First-principles data

crystal	case	functional	remark	formation energy of the initial state from the neutral site and gas-phase H2O [eV]	apparent activation energy relative to the separated neutral site and gas-phase H2O [eV]	E_FS relative to neutral site + H2O(g) [eV]
intact La–O bond near the amorphous La2O3/amorphous SiO2 interface	0.1 Å into the amorphous SiO2 from interface 1, total charge 0, reaction: La-O + H2O → La-OH + H-O	RPBE	one path at one site in one model; the bonds that change differ from those named; an end point may not be fully relaxed; not checked against measurements	0.01	2.56	2.44
near-interfacial V_O in model 2 of an amorphous HfO2/SiO2 bilayer, both layers amorphous	1.2 Å into the amorphous SiO2 from interface 1, total charge 0, reaction: Si-Si + H2O → Si-OH + H-Si	r2SCAN+rVV10	one path at one site in one model; not checked against measurements	-0.54	1.45	-0.86